Formula	Symmetry	System	Functional	Remark	Result
F interstitial in amorphous In-Ga-Zn-O (In:Ga:Zn = 1:1:2)	-	fluoride site in the -1 state, F–cation distances 1.98 Å (Zn), 2.04 Å (Zn), 2.46 Å (In), EF at the CB edge, w.r.t. ½F2	HISS	a learned potential made the glass; not checked against measurements; one site in one model	formation energy in charge state -1 -4.24 eV
H interstitial in amorphous In-Ga-Zn-O (In:Ga:Zn = 5:1:6)	-	charge +1, H bonded to an O whose neighbours are In at 2.14 Å, In at 2.20 Å, Zn at 2.47 Å, next O at 1.73 Å from the H	r2SCAN	a learned potential made the glass; this method's wavenumbers just missed their lab check	O-H stretching frequency in the harmonic approximation 3130 1/cm; O–H distance 0.994 Å; q_Bader(H) 0.61 e
amorphous Si3N4 with 4.3 NH2 and 4.3 NH per nm²	-	reaction NH2* + BuNH2 → C4H10N* + NH3 (BuNH2 = butylamine), 1.16 nm² cell	HSE06-D3(BJ)//r²SCAN+rVV10	r2SCAN+rVV10 missed its lab check on barriers; a higher saddle may lie on the way; its edge-sharing tetrahedra may be unusually reactive; one patch of a glass that a learned potential made; the slab has a lower form	activation barrier relative to the adsorbed state 1.80 eV; transition-state energy referenced to the reactants at infinite separation 0.88 eV
Bi3Sr2	Pnna, no. 52	r²SCAN geometry, cell setting with c < b < a	HSE06	without dispersion, so weakly bound layers or chains may lie too far apart	product of bulk resistivity and electron mean free path for current along a, with constant mean free path 139 ×10⁻¹⁶ Ω m²; ρλ along the b axis at constant λ 29.9 ×10⁻¹⁶ Ω m²; ρ₀λ product along c (constant mean free path approximation) 32.3 ×10⁻¹⁶ Ω m²; ρ·λ (constant-MFP model, with ρ taken as 3/Tr σ) 42.0 ×10⁻¹⁶ Ω m²
Ru(0001) with one fcc-bound H atom per top-layer Ru atom	-	surface Ru atom (bonded to H and 9 Ru, and to N of the adsorbate; level with the adsorbate-free surface's top heavy atom) beside reacted Co(CO)3(NO) (turned into C3HCoNO4 (with H from the slab, on H and Ru)), adsorbed at a surface density of 0.99 × 10¹⁴ per cm²	r²SCAN+rVV10	other products may be lower	ruthenium–hydrogen bond length 1.93 Å; shortest Ru–Ru bond length 2.59 Å; upper end of the Ru–Ru bond-length range 2.74 Å; d(Ru–N_ads) 2.08 Å
Zn_i in a-SiN:H ([H] = 20 at.%)	-	charge state 0, averaged over the lowest-energy site in each cell	DD-PBE0 on r²SCAN geometries	not checked against measurements; the glass is a bond-switching model; the guest binds to a flaw of the glass in some cells	insertion energy relative to an isolated Zn atom -0.23 eV
decomposition of surface-bound Mo(CH2CHCH2)4 to surface-bound Mo(CH2CHCH2)3(CH2CHCH) and hydrogen adatom on Mo(110)	-	-	harmonic transition-state theory on RPBE//rev-vdW-DF2	the barrier may be too low, as DFT didn't follow the whole path	log10(kf/s⁻¹) at 200 °C 3.7; log10(kf/s⁻¹) at 300 °C 5.3; log10(kf/s⁻¹) at 400 °C 6.5; log10 of the reverse rate coefficient in s⁻¹ per surface site at 300 °C, for unit coverages of the reacting species -22.5; log10 of the reactive sticking probability at 300 °C -6.5
Cl atom elimination from SiCl2BrI upon gas-phase electron capture to leave the SiClBrI⁻ anion	-	-	CCSD(T)//ωB97X-D3(BJ)	not checked against measurements	thermochemical threshold at 0 K 1.35 eV
GaNi2Lu6	Immm, no. 71	relaxed using the r2SCAN functional, a the shortest axis and c the longest	PBEsol	-	product of bulk resistivity and electron mean free path for current along a, with constant mean free path 22.8 ×10⁻¹⁶ Ω m²; ρλ along the b axis at constant λ 34.6 ×10⁻¹⁶ Ω m²; ρ₀λ product along c (constant mean free path approximation) 39.1 ×10⁻¹⁶ Ω m²; ρ·λ (constant-MFP model, with ρ taken as 3/Tr σ) 30.5 ×10⁻¹⁶ Ω m²
W(110) (clean surface)	-	reaction Mo(CO)6 → Mo(CO)5* + CO* at a full inhibitor layer of benzenethiol (bound by PhSH → C6H5* + S* + ½ H2; 2.0 per nm²), surface cell area 1.48 nm², p = 10 Pa	transition-state theory on optB88-vdW//r²SCAN+rVV10	not checked against measurements; with estimated vibrations	log10 of the first-order rate constant for reaction of the adsorbed species, in s⁻¹, at 250 °C 1.6
low-density amorphous structure of InGaZnO4 at 5.24 grams per cubic centimetre	-	Zn atom (bonded to 4 O; 3.06 Å from the defect) at interstitial H (charge -1; as H on metal; nearest metals Zn at 1.6 Å, Zn at 2.6 Å, Ga at 2.7 Å, Zn at 3.1 Å and In at 3.1 Å)	r2SCAN	such values missed their lab check; a learned potential made the glass; usually not the lowest form at this charge	C_Q(⁶⁷Zn) -24.4 MHz; EFG asymmetry parameter η 0.19
polar orthorhombic (Pca21) HfO2 with Zr on 25% of the cation sites, with the dopants filling adjacent cation planes in turn, normal to the polar phase's b axis	-	stress-free, Hf24Zr8O64 cell, uniform polarization reversal with oxygen crossing the cation planes, through Pbcm	r²SCAN+rVV10	-	mean anion–cation relative displacement 0.690 Å; effective anion charge averaged over the switching path -2.04 e
4H-SiC	-	substitutional Ga on the C site (GaC), 4H, hex. C site, net charge -1, 1E+20 defects/cc, 300 K, relaxation-time approx., excl. free-carrier scattering	PBEsol (partly with r²SCAN force constants) + T-matrix and Boltzmann transport	the same calculation in r2SCAN missed its lab check on dopants that give free carriers; the defect's scattering is probably a little low	frequency at which the cumulative κL reaches 50% of its total 2.5 THz; phonon mean free path Λ corresponding to a normalized cumulative thermal conductivity of 50% 1500 nm
freestanding (100)-oriented HfO2 thin film 6 cation layers thick, cut from the ferroelectric orthorhombic Pca2_1 phase	-	polar axis ∥ c, 2 O removed and 2 NH put in instead at each surface of a 25 Å² cell	r²SCAN+rVV10	not checked against measurements	mean d(M–N_4c) at the surface 2.16 Å; average Bader charge of 4-fold coordinated surface N -1.68 e; mean metal–ligand bond length of surface NH2 species attached to 2 metal centres 2.31 Å; average net charge from Bader analysis of surface NH2 attached to 2 metal centers -0.66 e; mean d(M–O_2c) at the surface 2.02 Å; average Bader charge of 2-fold coordinated surface O -1.30 e
aqueous Si(GeH3)2(OH)-GeH3 + HF reaction (Si–Ge cleavage, SiGe cluster model)	-	3 additional explicit water molecules, 1 M etchant, associative mechanism	ωB97M-V/SMD//B3LYP-D4	this method missed its lab check; the change with temperature is unreliable; ωB97M-V's barriers for Ge and SiGe are far above those from measured etch rates	ΔG‡ at 80 °C (maximum rise in G from the reactants or any prior minimum) 82.0 kJ mol⁻¹; log10 of the reaction rate per bond in 1/s from the Eyring equation at 80 °C with 1 M etchant 0.7
otherwise clean GaN(11-20)	-	reaction H2O(g) + H* → OH* + H2(g) (exchange with a surface group; the molecule's H atom bonds to the surface group's H atom, and the rest of the molecule stays on the surface) at a surface Ga atom, A_cell = 1.14 nm²	r²SCAN+rVV10	not checked against measurements; the barrier may be largely the molecule's release from another site	activation energy Ea measured from the adsorbed state 1.83 eV; E(TS) − E(separated reactants) 0.05 eV; E(TS) − E(adsorbed products) 0.79 eV